DFT results

hybrid DFT (HSE06) predicts that the point defect Ag_i in GaAl3P4 (#215) (alloy with ordered site occupancies) has a d_min(Ag–P), q = +1 of 2.47 Å and a d_min(Ag–P), q = -1 of 2.33 Å.